{"compound": "Cu(001) in contact with Ti-terminated 211 MAX-structured Ti₂AlC(0001)", "method": "r²SCAN+rVV10", "remark": "this method failed its lab check", "interfacial cleavage energy [J/m2]": 4.32, "work of adhesion Wad (at most 2γ_metal) [J/m2]": 4.04, "contact angle [°]": 0}
{"compound": "Pt(111) on Nb2O5(110) (B-type pentoxide structure)", "method": "r²SCAN+rVV10", "remark": "this method failed a lab check: a work of adhesion's change between two substrates", "interfacial cleavage energy [J/m2]": 1.07, "work of adhesion Wad (at most 2γ_metal) [J/m2]": 1.07, "contact angle [°]": 119}
{"compound": "HfZrO₄(102̄) (P2₁) [ferroelectric hafnia (210)]/ZnGeN₂(010) (Pna2₁)", "method": "r²SCAN+rVV10", "work of separation (WoS) [J/m2]": 1.91, "shortest interatomic distance across the interface [Å]": 1.81, "interface dipole (ID) [eV]": -0.63}
{"compound": "I4/mmm Bi2O2Se(112) on Cm ScAl3N4(010) [wurtzite (11-20)]", "method": "r²SCAN+rVV10", "work of separation (WoS) [J/m2]": 1.00, "shortest interatomic distance across the interface [Å]": 1.78, "interface dipole (ID) [eV]": 0.11}
{"compound": "Fm-3m CaSe(100) on R-3c GaBO3(10-11)", "method": "r²SCAN+rVV10", "work of separation (WoS) [J/m2]": 0.72, "shortest interatomic distance across the interface [Å]": 2.11, "interface dipole (ID) [eV]": -0.67}
{"compound": "Cu(111) in contact with β-YF3-structured YF₃(010)", "method": "r²SCAN+rVV10", "remark": "this method failed a lab check: a work of adhesion's change between two substrates", "interfacial cleavage energy [J/m2]": 0.39, "work of adhesion Wad (at most 2γ_metal) [J/m2]": 0.39, "contact angle [°]": 142}
{"compound": "Ir(111) in contact with Ta-terminated 211 MAX-structured Ta₂AlC(0001)", "method": "r²SCAN+rVV10", "remark": "this method failed its lab check", "interfacial cleavage energy [J/m2]": 6.53, "work of adhesion Wad (at most 2γ_metal) [J/m2]": 5.81, "contact angle [°]": 0}
{"compound": "BaSnF₆(011̄2) (R3̄)/Ba₂NF(101̄1) (R3̄m)", "method": "r²SCAN+rVV10", "work of separation (WoS) [J/m2]": 0.65, "shortest interatomic distance across the interface [Å]": 2.51, "interface dipole (ID) [eV]": 1.43}
{"compound": "Co(0001) in contact with rock salt-structured KCl(110)", "method": "r²SCAN+rVV10", "remark": "this method failed a lab check: a work of adhesion's change between two substrates", "interfacial cleavage energy [J/m2]": 0.51, "work of adhesion Wad (at most 2γ_metal) [J/m2]": 0.51, "contact angle [°]": 143}
{"compound": "Cu(111) on CoSi2(110) (fluorite structure)", "method": "r²SCAN+rVV10", "interfacial cleavage energy [J/m2]": 3.29, "work of adhesion Wad (at most 2γ_metal) [J/m2]": 3.29, "contact angle [°]": 39, "equilibrium interfacial distance d0 [Å]": 1.99}
{"compound": "Ag₂F(101̄0) (P3̄m1)/BaTiO₃(112̄0) (R3m)", "method": "r²SCAN+rVV10", "remark": "this method failed a lab check: work of separation", "work of separation (WoS) [J/m2]": 1.57}
{"compound": "V₂B₃(010) (Cmcm)/ZrO₂(111) (Fm3̄m)", "method": "r²SCAN+rVV10", "remark": "this method failed a lab check: work of separation", "work of separation (WoS) [J/m2]": 2.56}
{"compound": "Pa-3 MgSe2(100) on Fm-3m CaTe(100)", "method": "r²SCAN+rVV10", "work of separation (WoS) [J/m2]": 0.76, "shortest interatomic distance across the interface [Å]": 2.89, "interface dipole (ID) [eV]": 0.90}
{"compound": "P-6m2 TaN(10-10) on Fdd2 PtF4(100)", "method": "r²SCAN+rVV10", "remark": "this method failed a lab check: work of separation", "work of separation (WoS) [J/m2]": 1.22}
{"compound": "F-43m ScPdSb(110) on P212121 Ag2SiO3(011)", "method": "r²SCAN+rVV10", "work of separation (WoS) [J/m2]": 2.21, "shortest interatomic distance across the interface [Å]": 1.95, "interface dipole (ID) [eV]": 0.53}
{"compound": "Sb₂Te(0001) (P3̄m1)/Sr₃GeO(010) (Pnma)", "method": "r²SCAN+rVV10", "remark": "this method failed a lab check: work of separation", "work of separation (WoS) [J/m2]": 1.00}
{"compound": "Nb₃Se₄(101̄0) (P6₃/m)/TbZn(110) (Pm3̄m)", "method": "r²SCAN+rVV10", "work of separation (WoS) [J/m2]": 2.04, "shortest interatomic distance across the interface [Å]": 2.84, "ΔΦ (film relative to the substrate) [eV]": 1.28}
{"compound": "MnBi(101̄0) (P6₃/mmc)/TiRe(110) (Pm3̄m)", "method": "r²SCAN+rVV10", "work of separation (WoS) [J/m2]": 3.06, "shortest interatomic distance across the interface [Å]": 2.58, "ΔΦ (film relative to the substrate) [eV]": -0.37}
{"compound": "Cmce Ga(001) on I4/m Ga2Te5(101)", "method": "r²SCAN+rVV10", "remark": "this method failed a lab check: work of separation", "work of separation (WoS) [J/m2]": 0.67}
{"compound": "Ac(110) (Fm3̄m)/PaCl₅(110) (C2/c)", "method": "r²SCAN+rVV10", "remark": "this method failed a lab check: work of separation", "work of separation (WoS) [J/m2]": 1.42}
{"compound": "Cr₂AlC(0001) (P6₃/mmc)/SrTa₂O₆(101) (Pnma)", "method": "r²SCAN+rVV10", "remark": "this method failed a lab check: work of separation", "work of separation (WoS) [J/m2]": 0.70}
{"compound": "Cu(111) (Fm3̄m)/MoS₂(0001) (R3m)", "method": "r²SCAN+rVV10", "remark": "this method failed a lab check: work of separation", "work of separation (WoS) [J/m2]": 0.85}
{"compound": "TiAl(101) (P4/mmm)/Ni(111) (Fm3̄m)", "method": "r²SCAN+rVV10", "work of separation (WoS) [J/m2]": 4.74, "shortest interatomic distance across the interface [Å]": 2.27, "ΔΦ (film relative to the substrate) [eV]": -0.54}
{"compound": "Fm-3m YP(100) on I-42m Cu2WS4(001)", "method": "r²SCAN+rVV10", "remark": "this method failed a lab check: work of separation", "work of separation (WoS) [J/m2]": 0.56}